Calculated properties

Compound, Space group, System, Theory, Remark, Result
GaSi2Sb, Pmn2_1, -, r²SCAN+rVV10, -, formation energy -0.02 eV per atom
NaRh2NbO6, Pnma, -, DFT-r2SCAN, -, magnetic moment per atom 0.00 μB/atom
Co2NaS4, P2/m, -, DFT-r2SCAN, -, modulus of elasticity in shear 20 GPa; Young's modulus (Y) 54 GPa
Mn3Mo2W2, P6/mmm, -, DFT-r2SCAN, -, compression modulus 199 GPa
Al2ZrO5, Pmmn, -, DFT-r2SCAN, -, degree of cancellation of the positive thermal expansivity contribution by negative-γ phonon modes at T = 300 K (r2SCAN meta-GGA) 0.00 %
NiMgO2, Pnnm, -, r²SCAN+U, -, cell volume per atom 9.3 Å³/atom
La2Sr3Sb4, Pc, -, DFT-r2SCAN, -, magnetic moment per atom 0.00 μB/atom
Ga2Sb2S, R-3m, -, rev-vdW-DF2, -, formation energy -0.06 eV per atom
arsenopyrite-type FeAsTe, -, -, DFT-PBEsol, -, formation energy -0.33 eV per atom
GeTeS, Pmmn, -, r²SCAN+rVV10, -, cell volume per atom 27.2 Å³/atom
V2MgSe3, P6_3/mcm, -, r²SCAN+rVV10, -, magnetic moment per atom 0.00 μB/atom
Cr4ZnGaC2, P63/mmc, -, DFT-r2SCAN, -, magnetic moment per atom 0.07 μB/atom
CoY2N2, I4/mmm, -, DFT-PBEsol, -, cell volume per atom 13.9 Å³/atom
In7Si, R-3m, -, DFT-PBEsol, -, formation energy 0.05 eV per atom
Sb2B9N9, P321, (11-23) surface plane, r²SCAN+rVV10, may be polar, γ_surf 2.03 J/m2
AuSe2, P-3m1, -, optB86b-vdW, -, computed band gap 0.00 eV